{"compound": "CdZn₂S₃", "space_group": "Cc, no. 9", "system": "electrons as charge carriers", "method": "r2SCAN + SOC", "S at carrier concentration 1e+18 cm⁻³ and T = 600 K [uV/K]": -369, "S at carrier concentration 1e+19 cm⁻³ and T = 600 K [uV/K]": -183, "S at carrier concentration 1e+20 cm⁻³ and T = 600 K [uV/K]": -58}
{"compound": "monoclinic Y₂WO₆", "method": "r2SCAN meta-GGA", "dω_max/dP [cm-1/GPa]": 3.4, "mode Grüneisen parameter γ(ω_max)": 0.67, "minimum phonon Gruneisen parameter with a low-frequency cutoff of 50 cm-1": -0.7, "B0 [GPa]": 163}